Simulation summary

r2SCAN+rVV10 run on VPb₂I₆ (space group C2/m, monoclinic) finished: lowest ω_opt(Γ) (< 0 if imaginary) = 14.00 1/cm
TM run on VCrB₄ (space group Pmmm, orthorhombic) (remark: doubtful) finished: mixing energy relative to VB₂ and CrB₂ in the P6/mmm structure = -4.841 meV/atom
MACE-MPA-0 (machine-learned potential) run on CsRbO₂ (space group C222₁, orthorhombic) finished: volume = 26 Å^3/atom
optPBE-vdW run on NbSn₂PtSe₈ (space group P2/m, monoclinic), fixed NbSn₂PtS₈ cell finished: N(E) within ~0.4 eV of E_F = 0.369 states/eV per atom
rSCAN run on Ba₂AlTaO₆ (space group Fm3̄m, cubic), at p = 15 GPa finished: computed VBM–CBM gap = 4.2 eV
r²SCAN run on Be₄Te₃Se (space group Amm2, orthorhombic), biaxial ε_∥ = +3%, (010) plane (remark: without LO-TO splitting) finished: highest optical phonon frequency at Γ = 498 1/cm
r²SCAN run on Mn2GeSiAs4 (space group I-4) (remark: not the ground state) finished: ΔE_f = -0.2 eV atom⁻¹
r2SCAN+D3(BJ)-ATM run on RaSr2Se3 (space group P-3m1) finished: lowest ω_opt(Γ) (< 0 if imaginary) = 59.72 1/cm, one-third of the trace of the high-frequency dielectric tensor = 4.741, n_avg (long-wavelength limit, mean over directions) = 2.177, birefringence Δn (n_e − n_o) = 0.014